Computed values

We ran r2SCAN+DMFT at 600 K with a fixed double counting, paramagnetic on Mn₄FeSi₃ (manganese iron silicide) (P-31m) (double counting: fixed, kelvin: 600) and found that its calculated paramagnetic-phase band gap from dynamical mean-field theory is 0.0 eV, its largest long-time local moment (z component, paramagnetic DMFT) is 1.41 μB and its maximum instantaneous local moment along a single axis (DMFT) is 2.39 μB.

We ran r2SCAN+DMFT at 600 K with a fixed double counting, paramagnetic on Heusler Co₂FeGe (Fm-3m) (double counting: fixed, kelvin: 600) and found that its calculated paramagnetic-phase band gap from dynamical mean-field theory is 0.0 eV, its largest long-time local moment (z component, paramagnetic DMFT) is 2.56 μB and its maximum instantaneous local moment along a single axis (DMFT) is 2.76 μB.

We ran r2SCAN+DMFT at 600 K with a fixed double counting, paramagnetic on FeCo₁₀B₃ (iron cobalt boride) (Fm-3m) (double counting: fixed, kelvin: 600) and found that its calculated paramagnetic-phase band gap from dynamical mean-field theory is 0.0 eV, its largest long-time local moment (z component, paramagnetic DMFT) is 2.36 μB and its maximum instantaneous local moment along a single axis (DMFT) is 2.69 μB.

When Co8Ga (I4/mmm) (double counting: fixed, kelvin: 600) is calculated with r2SCAN+DMFT at 600 K with a fixed double counting, paramagnetic, the calculated paramagnetic-phase band gap from dynamical mean-field theory is 0.0 eV, the largest long-time local moment (z component, paramagnetic DMFT) is 0.61 μB and the maximum instantaneous local moment along a single axis (DMFT) is 1.54 μB.

We ran r2SCAN+DMFT at 600 K with a fixed double counting, paramagnetic on L21 Co₂ZrSn (double counting: fixed, kelvin: 600) and found that its calculated paramagnetic-phase band gap from dynamical mean-field theory is 0.0 eV.

We ran r2SCAN+DMFT at 600 K with J = 1.2 eV and a fixed double counting, paramagnetic on CaCu5-type YCo₅ (j: 1.2, double counting: fixed, kelvin: 600) and found that its calculated paramagnetic-phase band gap from dynamical mean-field theory is 0.0 eV.

When intermetallic ZrMn₂ (P6₃/mmc) (double counting: following, kelvin: 600) is calculated with r2SCAN+DMFT at 600 K, paramagnetic, the calculated paramagnetic-phase band gap from dynamical mean-field theory is 0.0 eV and the maximum instantaneous local moment along a single axis (DMFT) is 2.54 μB.

We ran r2SCAN+DMFT at 600 K with a fixed double counting, paramagnetic on intermetallic MnNi₁₅Zn₄ (P4/mmm) (double counting: fixed, kelvin: 600) and found that its calculated paramagnetic-phase band gap from dynamical mean-field theory is 0.0 eV, its largest long-time local moment (z component, paramagnetic DMFT) is 3.14 μB and its maximum instantaneous local moment along a single axis (DMFT) is 3.41 μB.

When Mg₃RuO₆ (magnesium ruthenium oxide) (R-3) (double counting: following, kelvin: 600) is calculated with r2SCAN+DMFT at 600 K, paramagnetic, the calculated paramagnetic-phase band gap from dynamical mean-field theory is 0.0 eV, the largest long-time local moment (z component, paramagnetic DMFT) is 2.00 μB and the maximum instantaneous local moment along a single axis (DMFT) is 2.43 μB.

In experiments on MnB (Pnma), the band gap is 0 eV (a metal, no gap). We ran r2SCAN+DMFT at 600 K with a fixed double counting, paramagnetic on FeB-type MnB (Pnma) (double counting: fixed, kelvin: 600) and found that its calculated paramagnetic-phase band gap from dynamical mean-field theory is 0.0 eV.

When Sr2FeIrO6 (P-1) (double counting: following, kelvin: 600) is calculated with PBEsol+DMFT at 600 K, paramagnetic, the calculated paramagnetic-phase band gap from dynamical mean-field theory is 0.0 eV, the largest long-time local moment (z component, paramagnetic DMFT) is 4.56 μB and the maximum instantaneous local moment along a single axis (DMFT) is 4.61 μB.

In the lab, Fe2GeO4 (spinel, Fd-3m) shows an optical gap of 2.3 eV (single crystal, approximate, optical absorption edge). We ran PBEsol+DMFT at 600 K, paramagnetic on brunogeierite (Fe₂GeO₄) (double counting: following, kelvin: 600) and found that its calculated paramagnetic-phase band gap from dynamical mean-field theory is 1.8 eV, its largest long-time local moment (z component, paramagnetic DMFT) is 3.86 μB and its maximum instantaneous local moment along a single axis (DMFT) is 3.88 μB.

When Sc₃Mn₄Ge₄ (scandium manganese germanide) (Immm) (double counting: fixed, kelvin: 600) is calculated with r2SCAN+DMFT at 600 K with a fixed double counting, paramagnetic, the calculated paramagnetic-phase band gap from dynamical mean-field theory is 0.0 eV, the largest long-time local moment (z component, paramagnetic DMFT) is 2.76 μB and the maximum instantaneous local moment along a single axis (DMFT) is 3.14 μB.

We ran PBEsol+DMFT at 600 K with plain 5f bands, paramagnetic on Ba₂NpMoO₆ (barium neptunium molybdenum oxide) (I4/m) (double counting: following, kelvin: 600) and found that its calculated paramagnetic-phase band gap from dynamical mean-field theory is 0.0 eV, its largest long-time local moment (z component, paramagnetic DMFT) is 2.12 μB and its maximum instantaneous local moment along a single axis (DMFT) is 2.51 μB.

We ran r2SCAN+DMFT at 600 K with a fixed double counting, paramagnetic on intermetallic Ni₃Cu (I4/mmm) (double counting: fixed, kelvin: 600) and found that its calculated paramagnetic-phase band gap from dynamical mean-field theory is 0.0 eV.

We ran r2SCAN+DMFT at 600 K with a fixed double counting, paramagnetic on intermetallic MnCuAl₂ (P4/mmm) (double counting: fixed, kelvin: 600) and found that its calculated paramagnetic-phase band gap from dynamical mean-field theory is 0.0 eV and its maximum instantaneous local moment along a single axis (DMFT) is 2.74 μB.

We ran r2SCAN+DMFT at 600 K with a fixed double counting, paramagnetic on Fe₁₄AlGe (iron aluminum germanide) (Cmmm) (double counting: fixed, kelvin: 600) and found that its calculated paramagnetic-phase band gap from dynamical mean-field theory is 0.0 eV, its largest long-time local moment (z component, paramagnetic DMFT) is 2.15 μB and its maximum instantaneous local moment along a single axis (DMFT) is 2.51 μB.

We ran r2SCAN+DMFT at 600 K with a fixed double counting, paramagnetic on Mn₄Co₈Ga₃Ge (manganese cobalt gallium germanide) (R-3m) (double counting: fixed, kelvin: 600) and found that its calculated paramagnetic-phase band gap from dynamical mean-field theory is 0.0 eV, its largest long-time local moment (z component, paramagnetic DMFT) is 3.32 μB and its maximum instantaneous local moment along a single axis (DMFT) is 3.52 μB.

We ran r2SCAN+DMFT at 600 K, paramagnetic on Mg2MnGa3 (Cmcm) (double counting: following, kelvin: 600) and found that its calculated paramagnetic-phase band gap from dynamical mean-field theory is 0.0 eV, its largest long-time local moment (z component, paramagnetic DMFT) is 2.43 μB and its maximum instantaneous local moment along a single axis (DMFT) is 2.96 μB.

We ran r2SCAN+DMFT at 600 K with a fixed double counting, paramagnetic on Cu₃Ru₄O₁₂ (copper ruthenium oxide) (Im-3) (double counting: fixed, kelvin: 600) and found that its calculated paramagnetic-phase band gap from dynamical mean-field theory is 0.0 eV, its largest long-time local moment (z component, paramagnetic DMFT) is 0.69 μB and its maximum instantaneous local moment along a single axis (DMFT) is 1.72 μB.

We ran r2SCAN+DMFT at 600 K with a fixed double counting, paramagnetic on MnRuAs (manganese ruthenium arsenide) (P-62m) (double counting: fixed, kelvin: 600) and found that its calculated paramagnetic-phase band gap from dynamical mean-field theory is 0.0 eV, its largest long-time local moment (z component, paramagnetic DMFT) is 3.59 μB and its maximum instantaneous local moment along a single axis (DMFT) is 3.74 μB.

When intermetallic MnFe₇ (I4/mmm) (double counting: fixed, kelvin: 600) is calculated with r2SCAN+DMFT at 600 K with a fixed double counting, paramagnetic, the calculated paramagnetic-phase band gap from dynamical mean-field theory is 0.0 eV, the largest long-time local moment (z component, paramagnetic DMFT) is 2.60 μB and the maximum instantaneous local moment along a single axis (DMFT) is 3.09 μB.

When intermetallic FeNi₇ (Fm-3m) (double counting: fixed, kelvin: 600) is calculated with r2SCAN+DMFT at 600 K with a fixed double counting, paramagnetic, the calculated paramagnetic-phase band gap from dynamical mean-field theory is 0.0 eV, the largest long-time local moment (z component, paramagnetic DMFT) is 2.59 μB and the maximum instantaneous local moment along a single axis (DMFT) is 2.82 μB.

We ran r2SCAN+DMFT at 600 K with a fixed double counting, paramagnetic on MnFe3Si4 (R3) (double counting: fixed, kelvin: 600) and found that its calculated paramagnetic-phase band gap from dynamical mean-field theory is 0.0 eV.